Computed values

Zn6Se4TeS [C222] by DFT-HSE06 (remark: doubtful: it includes the strain energy of another functional's geometry) → alloy formation enthalpy from the I-4m2 parent compounds Zn3Se2Te and Zn3Se2S 4.321 meV per atom
Ca4Cu2OS5 [#12] by MACE-MPA-0 (machine-learned potential) → formation energy per atom -1.53 eV atom⁻¹